Simulation summary

We ran HSE on Hg2PdF4 in Immm and found that its theoretical band-gap energy is 2.89 eV. When Bi2 Mg1 Na2 Sr1 in Pmc21 is calculated with r²SCAN+rVV10, the bandgap pressure coefficient αP is 80.2 meV/GPa, the theoretical ∂Eg/∂(ln V) is -2.30 eV, the theoretical direct band gap deformation potential ∂Eg,dir/∂ln V is -2.30 eV and the bulk modulus B is 28.7 GPa. We ran r²SCAN on Ag3Au5 in Cmmm and found that its optical dielectric constant (real part, 633 nm) is -14 and its ε2 at 633 nm is 2.2. When Al1 Ni1 Tm1 in P-62m is calculated with r²SCAN, the interband ε2 averaged over 800–2500 nm is 31. When At1 Eu1 H1 O1 in Pnma is calculated with r²SCAN, the number of electrons in occupied 5d states per Eu atom is 0.9, the occupied Eu 5d band centre relative to the VBM is -5.08 eV, the number of electrons in occupied 4f states per Eu atom is 7.0, the occupied Eu 4f band centre relative to the VBM is -0.13 eV, the number of electrons in occupied 2p states per O atom is 4.9 and the occupied O 2p band centre relative to the VBM is -6.20 eV. We ran r²SCAN on Hf2 Ru1 Zn1 in P4/mmm and found that its absolute value of the nuclear quadrupole coupling constant of ruthenium is 18.9 MHz, its highest nuclear quadrupole resonance frequency of ruthenium is 5.66 MHz, its electric field gradient Vzz at Zn is -0.82 ×10²¹ V/m², its Zn quadrupolar asymmetry parameter ηQ is 0.00, its absolute value of the nuclear quadrupole coupling constant of zinc is 2.43 MHz and its highest nuclear quadrupole resonance frequency of zinc is 0.730 MHz. When S2 Se3 Y6 Zn1 in C2/m is calculated with r²SCAN, the spectral width of the hyperbolic regime is 0.00 eV and the interband ε2 averaged over 800–2500 nm is 20. When Al2 S1 Se2 in C2/m is calculated with r²SCAN+rVV10, the E_f is -1.03 eV per atom. We ran r²SCAN on F9 Li2 Rb3 Y1 in P-3m1 and found that its theoretical band gap of the insulating spin channel is 8.44 eV. When Al1 Mn8 Nb2 Ta1 in P3m1 is calculated with r²SCAN, the number of electrons in occupied 3p states per Al atom is 2.6 and the EF-referenced center of mass of the occupied Al 3p partial DOS is -3.30 eV. We ran r²SCAN on Ge1 In2 O6 Zn1 in R3 and found that its CBM effective mass is 0.22 m0. We ran r²SCAN on Al3 Mn1 V12 in Pmmm and found that its electronic DOS at the Fermi energy is 0.82 per eV per atom. We ran r²SCAN on In1 Pt6 Zn5 in Immm and found that its average Pt Bader charge is -0.71 e, its average Zn Bader charge is 0.66 e and its average In Bader charge is 0.94 e. When Gd3GaS6 in Cmc21 is calculated with r²SCAN, the m*_DOS (electrons) is 4.1 m0, the effective density of states in the conduction band at room temperature is 2e+20 cm^-3, the energy difference from the first conduction band to the next with the same spin is 0.09 eV, the effective mass of holes is 1.2 m0, the density-of-states mass md* for holes is 2.3 m0 and the effective valence band density of states (300 K) is 8.6e+19 cm^-3. When Ga2 In1 Rh2 in P4/mbm is calculated with r²SCAN, the mean Rh Bader volume is 17.8 Å3, the mean In Bader volume is 17.4 Å3 and the mean Ga Bader volume is 12.6 Å3. We ran r²SCAN+U on Fe1 Mg14 Ni1 O16 in Pmmm and found that its C11 is 322 GPa, its C12 is 98.7 GPa, its C13 is 99.6 GPa, its C22 is 312 GPa, its C23 is 95.8 GPa and its C33 is 311 GPa. When CeEuP2 in R-3m is calculated with r²SCAN+rVV10, the number of electrons in occupied 3p states per P atom is 3.7 and the EF-referenced center of mass of the occupied P 3p partial DOS is -1.91 eV. We ran r²SCAN on Sr2NiIr3Sn4 in P-4m2 and found that its ρλ figure of merit along the worst transport axis is 48.6 ×10⁻¹⁶ Ω m². When Ba3Sr3PuO8 in R-3m is calculated with r²SCAN shifted to the HSE06 gap, the direct absorption onset at α = 1 μm⁻¹ is 3.32 eV, the theoretical optical absorption onset relative to Eg is 0.17 eV, the direct absorption onset at α = 10 μm⁻¹ is 5.96 eV, the direct optical absorption coefficient α at λ = 589 nm is 0.00 per μm and the ideal solar conversion efficiency of a 0.5 micron thick PV cell without phonon-assisted absorption is 1.6 %. When Ca1 O12 Tl4 U3 in Im-3m is calculated with r²SCAN, the energy separation between the two highest valence bands is 0.00 eV. We ran r²SCAN on Co9 Ti1 V2 in P4/mmm and found that its plasma frequency ωp is 3.85 eV, its RMS Fermi velocity is 2.85 ×10⁵ m/s, its ρλ is 11.2 ×10⁻¹⁶ Ω m², its plasma frequency along the direction where it is lowest is 3.33 eV, its largest principal value of ωp is 4.09 eV and its resistivity–mean free path product along the best axis is 9.66 ×10⁻¹⁶ Ω m². When RbNaCaCl4 in Imma is calculated with r²SCAN+rVV10, the CBM effective mass is 0.50 m0. When C7H5CuN6S in P21/c is calculated with r²SCAN+rVV10, the mean Cu Bader volume is 13.3 Å3, the mean C Bader volume is 9.8 Å3, the mean N Bader volume is 13.9 Å3, the mean H Bader volume is 4.9 Å3 and the mean S Bader volume is 29.4 Å3. We ran r²SCAN + spin-orbit coupling on Ac2CrO6 in C2/c and found that its spin-orbit-induced spin splitting in the valence band is 0.00 meV, its coefficient α of the SOC-induced valence-band spin splitting is 0.00 eV Å, its spin splitting ΔCB is 0.00 meV and its spin-splitting parameter α of the conduction band is 0.00 eV Å. We ran r²SCAN on Co1 Ga1 in C2/m and found that its average Co Bader charge is -0.27 e and its average Ga Bader charge is 0.27 e. When Fe3 Ga1 N1 in R-3m is calculated with r²SCAN, the net magnetic moment μ is 0.00 μB/atom. We ran r²SCAN on In4 Pd2 Sr1 Y1 in Amm2 and found that its average Sr Bader charge is 1.33 e, its average Y Bader charge is 1.66 e, its average Pd Bader charge is -1.17 e and its average In Bader charge is -0.17 e. When Al6 Ca3 Pd5 in Pmmn is calculated with r²SCAN, the electronic DOS at the Fermi energy is 0.44 per eV per atom. We ran r²SCAN on Cs3NaHg2F8 in P-3m1 and found that its ab-plane hole mass is 8.0 m0 and its effective hole mass along the crystallographic c axis is 30 m0. We ran r²SCAN on As2 Ni1 Pd3 in Ibam and found that its electronic DOS at the Fermi energy is 0.65 per eV per atom. We ran r²SCAN on Pt1 Rh1 Sn2 in P-3m1 and found that its spectral width of the hyperbolic regime is 0.00 eV and its interband ε2 averaged over 800–2500 nm is 14. When Y2CoIrAl in Imm2 is calculated with r²SCAN, the closest Co–Ir contact distance is 2.46 Å, the closest Co–Al contact distance is 2.55 Å and the closest Y–Co contact distance is 2.91 Å.